Simulation summary

DFT (r2SCAN) predicts that Mg3Zn5O8 (Pm) (remark: doubtful: it includes the strain energy of another functional's geometry) has a ΔHf of -2.13 eV per atom.